DFT results

Compound & Space group & System & Method & Remark & Result \\
\hline
As₂La₂O₂PdZn & P4̄m2 & S incorporated on the As sublattice (S_As), 1 in every 8 substituted & vdW-DF3-opt2 & - & density of states within about 0.4 eV of the Fermi level 0.318 states/eV per atom \\
FeLiO₆Pb₂ & R3 & neutral Fe vacancy (V_Fe), calculated in a cell of 40 atoms & r2SCAN & doubtful: the cells may be in different spin or electronic states, so their differences needn't come from the stated change & density of states within about 0.4 eV of the Fermi level 0.090 states/eV per atom; spin polarisation near the Fermi level -93.27 %; net spin moment of the cell 6.008 μB; largest spin moment on one atom 1.666 μB \\
AlBa₃O₅ & I4/mcm & Zn incorporated on the Al sublattice (Zn_Al), 1 in every 8 substituted & r²SCAN+SOC & - & density of states within about 0.4 eV of the Fermi level 0.834 states/eV per atom \\
SrCa3Cu4 & P3m1 & Ni substituting for Cu (site 2 of 4), 1 in 16 & r2SCAN & - & density of states within about 0.4 eV of the Fermi level 0.586 states/eV per atom \\
Ta4W3Ir & Pmmm & Hf substituting for Ta (next to 8 W), 6.25% Hf & r2SCAN & - & density of states within about 0.4 eV of the Fermi level 0.515 states/eV per atom \\
C₂Nb₂Ta & R3̄m & Sc incorporated on the Nb sublattice (Sc_Nb), 1 in every 14 substituted & r2SCAN & - & density of states within about 0.4 eV of the Fermi level 0.335 states/eV per atom \\
ZrWMo2S8 & P3m1 & Bi substituting for Zr, 1 in 4 & r2SCAN & - & density of states within about 0.4 eV of the Fermi level 0.123 states/eV per atom \\
GaSc₄SeTe₂ & P2/m & neutral Te vacancy (V_Te) (site 1 of 2), calculated in a cell of 32 atoms & HSE06 & - & density of states within about 0.4 eV of the Fermi level 0.334 states/eV per atom \\
Al₂C₂HfTi₃ & P3m1 & - & r2SCAN & - & density of states within about 0.4 eV of the Fermi level 0.352 states/eV per atom \\
P₂Sb₂Ti₃Zr & P3m1 & - & LAK & - & density of states within about 0.4 eV of the Fermi level 0.401 states/eV per atom \\
AsPt₅Tl & P4/mmm & neutral Tl vacancy (V_Tl), calculated in a cell of 28 atoms & optB88-vdW & - & density of states within about 0.4 eV of the Fermi level 0.518 states/eV per atom \\
Cu2GeS3 & Imm2 & - & optPBE-vdW & - & density of states within about 0.4 eV of the Fermi level 0.133 states/eV per atom \\
CaSiZn & P6₃/mmc & neutral Ca vacancy (V_Ca), calculated in a cell of 54 atoms & HSE12 & doubtful & density of states within about 0.4 eV of the Fermi level 0.143 states/eV per atom \\
Co₇Ge₆Hf₄ & Im3̄m & Nb incorporated on the Hf sublattice (Nb_Hf), 1 in every 8 substituted & r2SCAN & doubtful: the cells may be in different spin or electronic states, so their differences needn't come from the stated change & density of states within about 0.4 eV of the Fermi level 0.462 states/eV per atom \\
Al₂GeNi₉ & P4/mmm & neutral Ge vacancy (V_Ge), calculated in a cell of 48 atoms & r2SCAN & - & density of states within about 0.4 eV of the Fermi level 0.649 states/eV per atom; spin polarisation near the Fermi level -48.62 %; net spin moment of the cell 11.29 μB; largest spin moment on one atom 0.432 μB \\
Au₂Lu₂Sn & P4₂/mnm & - & HSE06 & - & density of states within about 0.4 eV of the Fermi level 0.300 states/eV per atom \\